First-principles data

With r2SCAN+rVV10, we obtain for a shorted PbZr0.5Ti0.5O3-based FeCAP (P4mm phase, (001) orientation) with Ni(001) electrodes (16 cation planes thick, ending in (Zr,Ti)O2 below and PbO above, ordered alloy, fcc Ni strained to fit the film, single domain, polarized away from the top interface, at the interface that the polarization points away from) (remark: not checked against measurements; an interface reacted) an areal density of contacts from the film's O to the electrode's Ni of 15.7 per nm², a shortest length of contacts from the film's O to the electrode's Ni of 1.91 Å, a mean length of contacts from the film's O to the electrode's Ni of 2.00 Å, an areal density of contacts from the film's Pb to the electrode's Ni of 12.6 per nm², a shortest length of contacts from the film's Pb to the electrode's Ni of 2.75 Å and a mean length of contacts from the film's Pb to the electrode's Ni of 2.77 Å.